First-principles data

According to r2SCAN meta-GGA, an Sb atom inserted into amorphous InGaZnO4 (charge state q = +5, lowest-energy site per supercell, averaged over supercells) (remark: a learned potential made the glass) has a Bader charge on the Sb atom of 3.03 e and a total spin moment of the cell of 0 μ_B.

According to r2SCAN meta-GGA, vacancy-mediated copper diffusion in titanium diboride (space group No. 191) (substitutional on the Ti site, paired with V_Ti) (remark: this method missed its lab check; may not be converged with the cell's size; an upper bound) has an extrinsic diffusion activation energy (fixed vacancy concentration) of 4.85 eV.

According to rev-vdW-DF2, o-Ni4B3 has an energy above this structure for a polymorph in space group C2/c of 0.009 eV per atom.

At the ωB97M-V/SMD//B3LYP-D4 level, the sixth transition state in the aqueous cleavage of the Si-N bond of Si(NH2)2(OH)-NHSiH3 (a cluster model of silicon nitride) by HF2⁻ with NH4⁺ (3 further explicit waters, etchant at 1 mol/L, its parts already together, associative path; at this point: Si-N breaks) shows a bond order (Wiberg) of the Si–N linkage to the departing fragment of 0.17, a q_IAO(central Si) of 1.86 e and a partial charge on the leaving nitrogen from intrinsic atomic orbital analysis of -0.98 e.

According to r2SCAN+rVV10, the 180° polarization domain wall on (21-30) in wurtzite-structure Al0.870Sc0.130N (IDB* model, kink interval 2½ cells, step mechanism: kink motion, random configurations: 1, sites: 216) (remark: not checked against measurements) has a wall energy of 251 mJ/m².

At the rev-vdW-DF2 level, Al-substituted C54-TiSi2(131) (one Ti site, 2.8 Å below the Si/Ti-terminated surface) (a < b < c setting) (remark: this method missed its lab check on pure metals) shows an energy to replace one titanium atom with aluminum using the elemental solids as reservoirs of 2.86 eV and an E_segr from a like site at 4.6 Å depth to this site (negative if exothermic) of 0.17 eV.

At the one-shot HSE06 on r2SCAN+rVV10 orbitals and geometries level, a vacuum-separated HfO2 (111) slab containing 5 cation layers and constructed from the monoclinic structure (space group P21/c) (after adsorption of 4 HF per 49 Å² on each of the two surfaces) (remark: not checked against measurements; sensitive to the arrangement of H; the k-mesh can miss a band edge) shows an Eea relative to the bulk conduction-band edge (mean of both sides) of 2.82 eV.

At the transition-state theory on r2SCAN+rVV10 level, the reaction MoF6 → MoF5* + F* at a full inhibitor layer of ethanol (bound by EtOH + OH* → C2H5O* + H2O; 3.4 per nm²), less one molecule per cell, on amorphous SiO2 with 4.1×10¹⁴ OH/cm² (cell footprint 1.45 nm², gas pressure set to 10 Pa) (remark: not checked against measurements; a product has no bond to the surface, and might desorb; one patch of a glass that a learned potential made; the product can fall back, so it assumes a further step that takes 1 s; the slab has a lower form; with estimated vibrations) shows a log10 of the net rate per site in s⁻¹ at 250 °C, for this reaction in the absence of competing ones of -6.1, a log10 of the net rate per site in s⁻¹ at 400 °C, for this reaction in the absence of competing ones of -7.7 and a log10 of the net rate per site in s⁻¹ at 550 °C, for this reaction in the absence of competing ones of -8.8.

At the HSE06-D3(BJ)//r2SCAN+rVV10 level, the etch step (*Si)(*SiH)SiF2 + HCl(g) → (*SiH)SiClF2 + *SiH (HCl breaking the Si-Si back bond; once the site has reacted with 1 HF) on H-covered Si(110) with one adatom bound to each topmost Si (1.25 nm² slab model) (remark: not checked against measurements) shows an energy of adsorption before reaction (negative = favourable) of -0.24 eV and a reaction energy from separated reactants to product of -1.38 eV.

At the scalar-relativistic r2SCAN level, the Fe–Te pair (neutral atoms, isolated) (sign convention: + for a positive Te end, state: lowest found) shows a dipole moment at a separation of 0.3 Å of 2.05 D, a dipole moment at a separation of 0.35 Å of 0.89 D, a dipole moment at a separation of 0.4 Å of 1.83 D, a dipole moment at a separation of 0.45 Å of -0.40 D, a dipole moment at a separation of 0.5 Å of 0.09 D and a dipole moment at a separation of 0.6 Å of -0.13 D.

According to GGA-PBEsol, off-center substitutional C at the Al site in zirconium trialuminide (space group No. 139) (Al on 4e sites, Al3Zr prototype (D0_23)) (remark: not checked against measurements) has a defect formation energy relative to the lowest-energy C site at the Al-rich limit where a native defect becomes spontaneous of 2.14 eV, a defect formation energy relative to the lowest-energy C site at the Zr-rich limit where a native defect becomes spontaneous of 1.27 eV and a formation energy above that of the most favorable C site, for chemical potentials at the middle of their allowed range of 1.71 eV.

According to LAK on r2SCAN geometries, an In atom (bonded to 5 O; 2.53 Å from the defect) at interstitial H (charge +1; as a hydroxyl; nearest metals In at 2.5 Å, In at 2.5 Å, Zn at 2.6 Å, In at 2.7 Å and In at 2.7 Å) in amorphous InGaZnO4 of low density (4.75 g/cm³) (remark: such values missed their lab check, which had only other elements; a learned potential made the glass) has a C_Q(¹¹⁵In) of -171 MHz.

According to LC-ωPBE-D3(BJ)/SMD//B3LYP-D4, the aqueous cleavage of the Si-Si bond of Si(OH)-Si at a corner of a ten-atom cage cut from silicon and capped with H, as on a (111) face (a cluster model of silicon) by water (extra explicit H2O: 3, medium: pure water, mechanism: associative) (remark: this method missed its lab check; the vibrations don't confirm a saddle) has a G_rel of the Si–O bond-forming, H-transfer transition state TS1 (25 °C, zero at separated reactants) of 106.8 kJ/mol.

According to RPBE, the Si vacancy on Os/Si-terminated CsCl-type OsSi(110) (ideal cut) (remark: the same calculation in r2SCAN missed its lab check on pure metals' adatoms; this ideal face wouldn't be stable in equilibrium) has a migration barrier parallel to [001] of 0.43 eV, an activation energy Q for [001] diffusion, formation plus migration, at exact stoichiometry and 300 °C of 2.78 eV, an Em (⊥ [001]) of 1.44 eV and a sum of formation and migration energies for diffusion across [001], stoichiometric composition at 300 °C of 3.80 eV.

According to rev-vdW-DF2 on r2SCAN+rVV10 geometries, one Ne atom on free-standing monolayer 1H-WSe2 with two Se vacancies, one in each face and as close as they can be (remark: r2SCAN+rVV10 missed its lab check on the few such cases measured; bonds of the sheet break open; new bonds form within the sheet; partly strain, at r2SCAN+rVV10's lattice constant) has an energy at the top of the permeation barrier, measured from the gas-phase level of 4.90 eV and a permeation barrier height E(TS) − E(physisorbed) of 4.96 eV.

At the r2SCAN meta-GGA level, a Ga atom (bonded to 4 O; 3.76 Å from the defect) at an O vacancy (charge +2; the missing O was bonded to 1 Ga and 2 Zn; nearest metals Zn at 2.1 Å, Ga at 2.5 Å, Zn at 2.5 Å, Ga at 2.6 Å and Ga at 3.7 Å) in amorphous ternary oxide containing gallium and zinc in a mole ratio of 1 to 2 (remark: not checked against measurements; a learned potential made the glass; without the cell's charged background, about 0.2 eV higher per unit of positive charge; with the core hole its sign may differ) shows an initial-state chemical shift of the Ga 1s binding energy from its mean in the defect-free film of -0.06 eV and an initial-state Ga 1s core-level binding energy shift relative to the same atom in the defect-free structure of -0.10 eV.

According to RPBE//rev-vdW-DF2, cyclo[CH2CH2CH2CHCH] adsorbed on Si-terminated Mo5Si3(110) (remark: the same calculation in rev-vdW-DF2 missed its lab check) has a binding energy to the surface (negative if bound) of -0.56 eV and an E_f (vs. CH4(g), H2(g)) of 4.81 eV.

At the r2SCAN+rVV10//rev-vdW-DF2 level, *Mo(OH)Cl4 → *MoOCl4 + *H over Mo(321) (remark: this method puts whole depositions too far uphill) shows a reaction energy at infinite separation of the adsorbed species of -1.08 eV.

At the r2SCAN meta-GGA level, a Zn atom (bonded to 4 O; 3.98 Å from the defect) at an O vacancy (charge +2; the missing O was bonded to 1 In, 1 Ga and 2 Zn; nearest metals Zn at 1.9 Å, In at 2.4 Å, Zn at 2.8 Å, Ga at 2.8 Å and Ga at 3.6 Å) in amorphous In-Ga-Zn oxide (In:Ga:Zn = 2:1:1) (remark: not checked against measurements; a learned potential made the glass; includes a lasting rearrangement of the glass; without the cell's charged background, about 0.2 eV higher per unit of positive charge; with the core hole its sign may differ) shows an initial-state chemical shift of the Zn 1s binding energy from its mean in the defect-free film of -0.27 eV and an initial-state Zn 1s core-level binding energy shift relative to the same atom in the defect-free structure of -0.03 eV.

At the transition-state theory on rev-vdW-DF2//r2SCAN+rVV10 level, MoO2Cl2 adsorbed on a full inhibitor layer of isopropanol (bound by iPrOH + OH* → C3H7O* + H2O; 3.6 per nm²) on amorphous Al2O3 with 7.2 OH per nm² (1.11 nm² cell, gas at 10 Pa) (remark: not checked against measurements; one patch of a glass that a learned potential made; the slab has a lower form; with estimated vibrations) shows a log₁₀ of the equilibrium fractional surface coverage of the undissociated molecule at 400 °C, reactions excluded of -12.1.

At the LAK on r2SCAN geometries level, an O vacancy (charge +1; the missing O was bonded to 3 In; nearest metals In at 2.0 Å, In at 2.0 Å, In at 2.4 Å, Ga at 3.2 Å and In at 3.5 Å) in amorphous In-Ga oxide (In:Ga = 1:1) (remark: not checked against measurements; a learned potential made the glass; this form is never the stable one in HSE06) shows a standard deviation of the full EPR spectrum due to In, Ga and H hyperfine splittings of 242.3 mT, a standard deviation of the full EPR spectrum due to In, Ga and H hyperfine splittings excluding the largest-contributing nucleus of 136.5 mT and a normalized participation ratio of the spin density (~180-atom cell) of 0.061.

At the ωB97M-V//r2SCAN+rVV10 level, the reaction Hf* + 4 F* → HfF4(g) at the added Hf atom (originally bonded to 6 F) on HfF4(100) with one added HfF4 unit (A = 1.52 nm² per surface cell) (remark: not checked against measurements) shows an energy required for desorption of the etch product of 2.16 eV.

At the r2SCAN meta-GGA level, the Σ7 (321)[-111] symmetric tilt grain boundary in fluorite NiSi2 (remark: not checked against measurements) shows a separation work of 1.78 J m⁻².

At the transition-state theory on optB88-vdW//r2SCAN+rVV10 level, Mo(CO)6 adsorbed on a full inhibitor layer of benzotriazole (bound by benzotriazole + NH2* → C6H4N3* + NH3; 3.4 per nm²), less one molecule per cell, on amorphous Si3N4 with 4.3 NH2 and 4.3 NH per nm² (1.16 nm² cell, gas at 10 Pa) (remark: not checked against measurements; one patch of a glass that a learned potential made; the slab has a lower form; with estimated vibrations) shows a log₁₀ of the equilibrium fractional surface coverage of the undissociated molecule at 250 °C, reactions excluded of -4.8.

At the CCSD(T)//ωB97X-D3(BJ) level, the gas-phase dissociative electron attachment e⁻ + TiCl(OMe) → TiCl + OCH3⁻ (remark: not checked against measurements) shows an Eth (thermochemical, 0 K) of 3.57 eV.

According to PBEsol + Boltzmann transport with a constant mean free path, purple gold (AuAl2) (r2SCAN lattice parameters and atomic positions) (remark: the same calculation in r2SCAN missed its lab check) has a low-field Hall coefficient R0 at T = 295 K of 1.90 ×10⁻¹⁰ m³/C.

At the HSE06 hybrid DFT level, a vacancy of S in free-standing monolayer 1T-SnS2 shows a highest thermodynamically stable charge state of 2 e and a lowest thermodynamically stable charge state of 0.00 e.

According to r2SCAN+rVV10//rev-vdW-DF2, the sublimation 1/2 Rh2(C3H3N2)2(CO)4(s) → RhC5H3N2O2(g) (C3H3N2 has SMILES c1cn[n-]c1) (molecular crystal, space group Pnma, 4 formula units per primitive cell) (remark: the same calculation in rev-vdW-DF2 missed its lab check on differences between like compounds) has a sublimation energy at 0 K without ZPE of 185.8 kJ/mol and a heat of sublimation at 298 K (approximated as static energy − 2RT) of 180.8 kJ/mol.

At the LAK on r2SCAN geometries level, an In atom (bonded to 6 O; 3.47 Å from the defect) at an O vacancy (charge +2; the missing O was bonded to 1 In and 3 Zn; nearest metals Zn at 1.8 Å, Zn at 2.4 Å, Zn at 2.5 Å, Zn at 2.9 Å and In at 3.2 Å) in a-InGaZnO (In:Ga:Zn = 5:1:6) (remark: such values missed their lab check, which had only other elements; a learned potential made the glass) shows a C_Q(¹¹⁵In) of 157 MHz.

At the rev-vdW-DF2 level, I-covered IrAl(110) surface with Al/Ir termination (atomic I adlayer) (lateral cell area: 1.02 nm²) (remark: not checked against measurements) shows a mean formation energy per adsorbate at 1.0 per nm², against I2(g) of -1.81 eV, a mean formation energy per adsorbate at 2.0 per nm², against I2(g) of -1.87 eV, a mean formation energy per adsorbate at 2.9 per nm², against I2(g) of -1.87 eV, a mean formation energy per adsorbate at 3.9 per nm², against I2(g) of -1.90 eV, a mean formation energy per adsorbate at 4.9 per nm², against I2(g) of -1.75 eV and a mean formation energy per adsorbate at 5.9 per nm², against I2(g) of -1.66 eV.

According to optB88-vdW//r2SCAN+rVV10, the reaction O-H* + MoO2Cl2 → O-MoO2Cl* + HCl at a full inhibitor layer of acetylacetone (enol) (bound by Hacac + OH* → C5H7O2* + H2O; 3.0 per nm²), less one molecule per cell, on hydroxylated monoclinic ZrO2(-111), with 4.5 bridging OH per nm² (1.33 nm² cell) (remark: not checked against measurements; from a constrained structure, not a true saddle; the reference layer relaxed to a lower form) has a transition-state level, with the zero of energy at the separated reactants of -1.64 eV and a transition-state destabilization by the inhibitor (positive if raised), inhibited minus uninhibited surface at their respective best sites of 0.23 eV.

According to r2SCAN+rVV10 with PBEsol's Born charges and ε∞, anatase TiO2 with 1 In for Ti and 1 Ta for Ti in 8 formula units (lowest arrangement found, stress-free, space group P-42m, the ideal anatase cell's axes a ≤ b, single domain at 0 K and fixed strain) (remark: this method missed its lab check; a very soft mode makes the permittivity uncertain along one axis; functionals disagree over twofold along one direction; functionals disagree on whether it's polar; its symmetry isn't settled) has an average total (electronic + ionic) dielectric constant of 144, a total (electronic + ionic) dielectric constant along a of 206, a total (electronic + ionic) dielectric constant along b of 206 and a static dielectric tensor component εcc of 20.6.